{"compound": "rock-salt CrN", "space_group": "Fm-3m", "method": "DFT (PBE)", "remark": "not the ground state", "magnetic moment [μB/atom]": 1.22}
{"compound": "L10-ordered MnGa", "method": "PW91", "magnetic moment [μB/atom]": 1.23}